First-principles data

epsilon-Ni3N, +1% [1-100] uniaxial strain
functional: r2SCAN
mean density of states in a window of roughly ±0.2 eV centred on EF: 0.568 states/eV per atom
strain-induced change in total energy: 0.567 meV/atom
σ (uniaxial, tension positive): 1.890 GPa

ZrSeTe (space group Immm), at 4.5 GPa
functional: rVV10
mean density of states in a window of roughly ±0.2 eV centred on EF: 0.834 states/eV per atom

tetragonal WCoNi2Ge2 (space group P4mm), in the WPdNi2Ge2 lattice
functional: PBEsol
mean density of states in a window of roughly ±0.2 eV centred on EF: 1.188 states/eV per atom
degree of spin polarisation around EF: -36.99 %
max. atomic spin moment ms: 1.115 μB

LaLiIn5 (space group P4/mmm)
functional: WC
mean density of states in a window of roughly ±0.2 eV centred on EF: 0.438 states/eV per atom

tetragonal LaCr2SiGeC (space group P4mm)
functional: PBEsol
mean density of states in a window of roughly ±0.2 eV centred on EF: 0.673 states/eV per atom
degree of spin polarisation around EF: 5.83 %
polycrystalline shear modulus in the Voigt-Reuss-Hill approximation: 119.1 GPa
E_VRH: 284.2 GPa
elastic constant C11: 353.4 GPa
elastic constant C12: 77.23 GPa

orthorhombic Pd2B (space group Pnnm), under biaxial strain of +0.75% in the (001) plane
functional: GAM
mean density of states in a window of roughly ±0.2 eV centred on EF: 0.279 states/eV per atom

MgCoNi2B (space group P4/mmm)
functional: SCAN
remark: doubtful: the average over energy may be far from the value at the Fermi level itself, and can even change the other way
mean density of states in a window of roughly ±0.2 eV centred on EF: 0.375 states/eV per atom

fluorite-type LaH2
functional: HSEsol
mean density of states in a window of roughly ±0.2 eV centred on EF: 0.243 states/eV per atom
average band velocity magnitude at EF: 6.573 10⁵ m/s
polycrystalline shear modulus in the Voigt-Reuss-Hill approximation: 37.34 GPa
E_VRH: 94.95 GPa
elastic constant C11: 97.57 GPa
elastic constant C12: 55.12 GPa